formula & system & method & remark & ¹⁷O quadrupole coupling constant (C_Q) [MHz] & electric-field-gradient (EFG) asymmetry η \\
\hline
amorphous InGaZnO4 & O atom (bonded to 3 In and 1 Zn; to 2 In, 1 Ga and 1 Zn without the defect; 2.05 Å from the defect) at an O vacancy (charge +2; the missing O was bonded to 3 In; nearest metals In at 2.1 Å, In at 2.2 Å, In at 2.2 Å, Zn at 3.0 Å and In at 3.2 Å) & r2SCAN & such values missed their lab check; a learned potential made the glass & 2.54 & 0.67 \\